Calculated properties

Within PET-MAD-S 1.6 (machine-learned potential), zinc silicon nitride (ZnSiN2) (space group P21/c, monoclinic) is found to have a formation energy of -0.91 eV per atom.
Within PBE, the neutral Ga vacancy (site 1 of 2) in InGa3As2Sb2 (space group Amm2, orthorhombic) (32-atom simulation cell) is found to have an average outward movement of the atoms coordinating the defect site of -0.247 angstrom and a largest host-atom relaxation distance of 0.334 angstrom.
The (11-20) surface plane of 4H-zinc sulphide (space group P63mc, hexagonal) (7.6 Å thick film) was studied in SevenNet-l3i5 (machine-learned potential), where its surface energy equals 0.42 J/m2.
Within PBEsol, the neutral As vacancy (site 2 of 3) in Al6PAs3Sb2 (space group Pmm2, orthorhombic) (24-atom simulation cell, with respect to the elemental phases) (remark: doubtful: it includes the strain energy of another functional's geometry) is found to have a defect formation enthalpy ΔH_f of 3.21 eV.